When Pd$_4$In$_3$Sn$_3$ (P2/c) is calculated with hybrid DFT (HSE06), the density of states within about 0.4 eV of the Fermi energy is 0.297 states/eV per atom.
We ran hybrid DFT (HSE06) on Mo$_2$AlN (P6$_3$/mmc) (lattice fixed to that of Mo$_2$CrN) and found that its density of states within about 0.2 eV of the Fermi energy is 0.419 states/eV per atom.
When PdGe2 (Cmce) (+4.5% uniaxial strain along [001]) is calculated with DFT-PBEsol, the average volume per atom is 17.3 Å³/atom.
We ran DFT-PBEsol on Al$_3$Cu$_7$ (Cm) and found that its ρ$_{calc}$ is 7.057 g/cm3, its average nearest-neighbor distance ⟨d$_{NN}$⟩ is 2.492 Å, its unit-cell parameter a is 15.01 Å, its unit-cell parameter b is 2.808 Å, its unit-cell edge length c is 6.021 Å and its lattice parameter β (conventional cell) is 102.8 °.
When K$_2$PtBr$_6$ (P4/mnc) (biaxially strained by +2.25% in the (001) plane, cell otherwise fixed) is calculated with DFT-PBEsol, the E$_{strain}$ is 2.182 meV per atom and the average of the two in-plane principal stresses (tension taken as positive) is 0.563 GPa.
We ran PBEsol+DMFT on eriochalcite (H$_4$CuO$_2$Cl$_2$) (under 7.5 GPa) and found that its computed band gap is 3.17 eV.
When MnFe$_2$Al$_3$ (Cmmm) (under 2 GPa) is calculated with PBEsol+DMFT, the computed band gap is 0.00 eV.
We ran DFT-PBEsol on K$_2$CdGeSe$_3$S (P2) and found that its energy relative to the ordered Cm structure is 0.440 meV per atom.